t-HfO2 (100) slab in vacuum (P42/nmc, 6 cation layers), indexing cell: 3.6 × 3.6 × 5.2 Å, adsorbates: none / one-shot HSE06 on r²SCAN+rVV10 orbitals and geometries (remark: not checked against measurements; the film left that phase as it relaxed, and what it became depends on the search) / excess energy per surface area (mean of both faces, relative to the crystal): 1.158 J/m² / energy relative to the bulk monoclinic (P21/c) phase: 598.5 meV per cation
clean Si0.75Ge0.25(001)-2×1, band of the antisymmetric Si-H stretch of SiH2 bonded to Si (one mode per cell) at the reacting site after the step Si2H6(g) → Si2H5* + H* (at the two atoms of one dimer (bare Si and bare Si)), supercell cross-section 2.4 nm² / GGA-PBEsol (remark: not checked against measurements; the product may have lower forms; rough, from few k-points) / infrared intensity (per cell, summed over both in-plane directions): 41 km/mol
hydroxylated β-Ga2O3(010), with 5.8 terminal OH and 5.8 bridging OH per nm², after replacing 8.7 OH per nm² by F, 1.37 nm² cell / r²SCAN+rVV10 (remark: a rebuilt layer, which a real surface needn't reach; from a provisional projection) / mean F-Ga ICOHP (added F bonded to 1 Ga): -7.18 eV / mean F-Ga bond order ICOBI (added F bonded to 1 Ga): 0.67
amorphous Al2O3 with 7.2 OH groups/nm², C atom (bonded to 3 H and C) of intact adsorbed HNEtMe, adsorbate coverage of 0.90 per nm² / r²SCAN on r²SCAN+rVV10 geometries (remark: one small patch, and a learned potential made the glass; the surface is metastable, as it has a lower form) / Bader charge of C (ground state): 0.00 e / Bader charge of C (with the core hole, counting its charge): -1.10 e / adsorbate's gain of Bader electrons with the core hole (which overstates the charge transfer): 0.07